{"formula": "ordered Mg0.5Cd0.5", "sg": "#221", "xc": "PBEsol+U", "remark": "without LO-TO splitting", "maximum zone-center phonon frequency (no LO-TO splitting) [cm-1]": 185}
{"formula": "gamma-TiAl", "sg": "P4/mmm", "xc": "PET-OMAD-S (machine-learned potential)", "ΔE (vs. P3m1 phase) [meV atom⁻¹]": -296.3}
{"formula": "Zn2SSe", "sg": "P3m1", "xc": "GW (G0W0@PBE)", "calculated E_gap [eV]": 2.5}
{"formula": "SiGe", "sg": "P3m1", "case": "at 1 GPa", "xc": "GW (G0W0@PBE)", "calculated E_gap [eV]": 0.7, "measured": "Si0.5Ge0.5 (alloy, amorphous): optical gap 1.45 eV (film, hydrogenated a-Si,Ge:H, about 50 at.% Ge, glow discharge, Tauc plot)"}